When Ca on Al's site in alpha-Al2O3 (R-3c) (in its lowest form at each charge) is calculated with HSE06 (remark: the supercell may bias an open shell's anisotropy; not checked against measurements), the lowest principal value of the elastic dipole (positive if it expands the crystal) (charge 0) is 17.7 eV, the middle principal value of the elastic dipole (positive if it expands the crystal) (charge 0) is 19.5 eV and the highest principal value of the elastic dipole (positive if it expands the crystal) (charge 0) is 24.8 eV.
We ran PBEsol on the Sc-vacancy pair (Sc_Ga–V_Ga) in wurtzite GaN (P63mc, hexagonal) (in the most stable geometry along its diffusion pathway) (remark: a rival form or path lies close; not checked against measurements) and found that its lowest principal value of the elastic dipole (positive if it expands the crystal) (charge -3, Fermi level at the valence band top) is 8.3 eV, its middle principal value of the elastic dipole (positive if it expands the crystal) (charge -3, Fermi level at the valence band top) is 10.7 eV and its highest principal value of the elastic dipole (positive if it expands the crystal) (charge -3, Fermi level at the valence band top) is 10.8 eV.
When the C-F pair (C_O–F_O) in cubic In2O3 (ground-state configuration in each charge state) is calculated with r2SCAN (remark: not checked against measurements), the lowest principal value of the elastic dipole (positive if it expands the crystal) (charge +1, Fermi level at the valence band top) is -0.1 eV, the middle principal value of the elastic dipole (positive if it expands the crystal) (charge +1, Fermi level at the valence band top) is 5.8 eV and the highest principal value of the elastic dipole (positive if it expands the crystal) (charge +1, Fermi level at the valence band top) is 17.4 eV.
We ran HSE06 on the F-H pair (F_O–H_i) in monoclinic HfO2 (ground-state configuration in each charge state) (remark: not checked against measurements) and found that its lowest principal value of the elastic dipole (positive if it expands the crystal) (charge 0) is -2.3 eV, its middle principal value of the elastic dipole (positive if it expands the crystal) (charge 0) is 1.2 eV and its highest principal value of the elastic dipole (positive if it expands the crystal) (charge 0) is 6.1 eV.